Calculated properties

Task: estimate the r2SCAN+rVV10 result for tetragonal Rb2ZnSiTe4 (I-42m).
Answer: energy of formation -0.74 eV per atom

Task: estimate the DFT (r2SCAN) result for hexagonal Ti4CuZnN2 (P-6m2).
Answer: energy of formation -1.06 eV per atom

Task: estimate the DFT (r2SCAN) result for tetragonal Ba5InSi2 (I4/mcm).
Answer: energy of formation -0.48 eV per atom

Task: estimate the DFT (r2SCAN) result for BaSrCaAu2 (C2/m).
Answer: energy of formation -0.68 eV per atom